First-principles data

We ran r²SCAN+rVV10 with HSE06 band edges on Au(111)/HfSiO4(100) and found that its n-type Schottky barrier is 3.01 eV.
We ran r²SCAN+rVV10 on TlI(111) on a tetragonal BaTiO3(110) substrate and found that its work of separation per unit area is 0.63 J m⁻², its shortest nearest-neighbour distance across the interface is 2.71 Å and its interface dipole Δ is 0.15 eV.
We ran r²SCAN on the a-ZrO2–largely disordered CdSc interface, interfacial oxygen 2 nm⁻² (remark: a learned potential made the glass; this method failed its lab check) and found that its effective gate work function φ_m,eff is 3.441 eV.
We ran r²SCAN+rVV10 on 1L-SnSe contacted by RhTe2 and found that its rigid work of separation is 0.422 J m⁻², its interfacial spacing is 3.177 Å, its contact work function is 5.187 eV and its sheet-induced vacuum level shift is -0.529 eV.